* Si2H6 adsorbed on Co/Si-terminated CoSi(100) precovered with 1.3 iPr-amd per nm², 1.56 nm² cell, iPr-amd: N,N'-diisopropylacetamidinate: r²SCAN+rVV10//rev-vdW-DF2 (remark: the same calculation in rev-vdW-DF2 missed its lab check on clean surfaces; it may split as it lands; an adsorbed state may be short-lived; the slab's lower magnetic state isn't used; the clean surface's cell may differ in width) change in adsorption energy relative to the clean surface (positive = weaker binding) 0.12 eV
* amorphous InGaO_x (In/Ga = 1/1), Ga atom (bonded to 4 O and 1 H; to 5 O without the defect; 1.92 Å from the defect) at an O vacancy holding two H (charge 0; as two H on metals; the missing O was bonded to 2 In and 2 Ga; nearest metals Ga at 2.2 Å, Ga at 2.2 Å, In at 2.3 Å, In at 2.8 Å and In at 3.4 Å): LAK on r²SCAN geometries (remark: such values missed their lab check; a learned potential made the glass) quadrupole interaction constant C_Q of the ⁷¹Ga nucleus 16.9 MHz
* rutile SnO2, Al_Sn–Nb_Sn, charge +1, spin 1/2, about Cs symmetry, nucleus: Sn with 6 O at 2.01 to 2.22 Å, 2.22 Å from the atom with the most spin: r²SCAN on HSE06 geometries spin density integrated over the atom's Voronoi cell -0.006 electrons
* m-ZrO2, W_Zr, charge +1, spin 1/2, about C1 symmetry, nucleus: W with 7 O at 1.91 to 2.24 Å, part of the defect and with the most spin: HSE06 hybrid DFT (remark: transition-metal guests' couplings missed their lab check; the orbital term is left out, and may be large; the isotropic part lacks core polarization; in a test radical the isotropic part was over 25% off the all-electron value) axial hyperfine parameter b for ¹⁸³W (with A∥ = a + 2b) 36.0 MHz
* initially bare MgO (100) (8.5 nm⁻² O → S), 1.41 nm^2 surface supercell: r²SCAN+rVV10 (remark: a rebuilt layer, which a real surface needn't reach) mean Bader charge before modification of surface Mg bonded to 2 S of the added atoms 1.74 e, mean Bader charge of surface Mg bonded to 2 added S, after modification 1.72 e, average initial length of the Mg–O back bonds left unbroken by the modification, for surface Mg atoms that bond to 2 added S 2.092 Å, ⟨d(Mg–O)⟩ of the intact back bonds after modification for surface Mg bonded to 2 of the added S atoms 2.077 Å
* isolated Sb atom adsorbed on the basal plane of single-layer 1T-SnS2: DFT (PBEsol) (remark: the same calculation in r2SCAN+rVV10 missed its lab check on barriers) lowest-barrier direction's hop activation energy 0.276 eV
* Al2O3(0001) (α phase, clean surface), C atom (bonded to O and S, and to O of the surface) of intact adsorbed COS, adsorbate coverage of 0.73 per nm²: r²SCAN ΔSCF on r²SCAN+rVV10 geometries (remark: not checked against measurements; less sure, as electrons probably drifted into a level that the hole pulls down) C 1s binding energy shift relative to C bonded to O and S in gas-phase COS -0.85 eV, core-hole screening contribution to the C 1s binding-energy shift relative to C bonded to O and S in gaseous COS -1.83 eV
* intermediate in the aqueous oxidation of the Si-Si bond of SiH(OH)2-SiH3 (a cluster model of silicon) by H2O2 with HF, 3 further explicit waters, etchant at 1 mol/L, its parts already together, multistep oxidation; at this point: adduct: ωB97M-V/SMD//B3LYP-D4 Wiberg bond index (WBI) for the Si-Si bond to the departing group 0.89, charge of the central Si in Knizia's intrinsic atomic orbital scheme 1.22 e, IAO charge on the leaving Si 0.29 e
* clean hexagonal La2O3(0001), surface O atom (bonded to 3 La, and to C of the adsorbate; 0.4 Å above the adsorbate-free surface's top heavy atom) beside intact adsorbed acetylacetone (enol), adsorbate coverage of 0.83 per nm²: r²SCAN ΔSCF on r²SCAN+rVV10 geometries (remark: its lab check passed, but had no case like this; the substrate's O line converged slowly; at best metastable, as a reacted form is lower) O 1s XPS shift due to initial-state effects, measured from the substrate's own peak 1.27 eV
* NH2/H-terminated Si(100)-(2×1) (one of each per dimer, all NH2 on the same side of the dimer row), C atom (in CHF2; bonded to H and 2 F, and to N of the surface) of reacted CF2 (turned into CHF2 (with H from the slab, on N)), adsorbate coverage of 0.85 per nm²: r²SCAN ΔSCF on r²SCAN+rVV10 geometries (remark: other products may be lower; less sure, as electrons probably drifted into a level that the hole pulls down) C 1s core ionization energy (relative to the vacuum level of the surface with no adsorbate, calibrated using one experimental peak) 294.52 eV
* the reaction HCOOH* → HCOO* + H* on Ir(111) precovered with 3.9 CO per nm², 1.03 nm² cell: RPBE//rev-vdW-DF2 (remark: any barrier to entering the layer is left out) transition-state energy referenced to the vapor-phase reactant 0.74 eV
* the gas-phase dissociative ionization e⁻ + AsH2(NiPr2) → AsH(NiPr2) + H⁺ + 2 e⁻: B2GP-PLYP-D3(BJ)//ωB97X-D3(BJ) (remark: not checked against measurements) thermochemical threshold at 0 K 16.23 eV
* zeta-Nb2O5, Ba_Nb, using elemental reference phases for the atomic chemical potentials: r²SCAN with HSE06 band edges (remark: not converged with the cell's size; not checked against measurements) formation energy ΔE_f with the Fermi level at the center of the bandgap 6.26 eV, equilibrium charge state for a mid-gap Fermi level -1 e
* β-Si3N4(0001) with 6.0 NH2/nm² and 6.0 NH/nm², band of the bend of CH bonded to two C and Ru (mixed with the C-C stretch of CH bonded to two C and Ru; the 3rd highest in wavenumber of 4 such; 2 modes per cell) at the reacting site after the step N-H* + RuCp2 → N-Ru(C5H5)* + CpH, supercell cross-section 1.5 nm²: r²SCAN+rVV10 (remark: such values missed their lab check in r2SCAN+rVV10; the product may have lower forms) intensity-weighted band centre (harmonic) 1004 cm^-1, harmonic frequency with H replaced by D 775 cm^-1
* amorphous SiO2 surface model (OH coverage = 4.1 nm⁻²), band of the N-C stretch of CH3 bonded to N (mixed with the C-C stretch of CH3 bonded to C; one mode per cell) at the reacting site after the step (O)2Hf(NEtMe)2* + H2O → (O)2Hf(NEtMe)(OH)* + HNEtMe (earlier: Hf(NEtMe)4 binds at O-H and loses NEtMe as HNEtMe, then the grafted group loses NEtMe as HNEtMe to another O-H), supercell cross-section 1.5 nm²: DFT (PBEsol) (remark: not checked against measurements; one small patch, and a learned potential made the glass; the product may have lower forms; rough, from few k-points) integrated IR absorption intensity per cell, summed over both in-plane polarisations 380 km/mol
* trigonal LiNbO3, Bi_Nb: HSE06 hybrid DFT q_min (lowest stable charge state) -2 e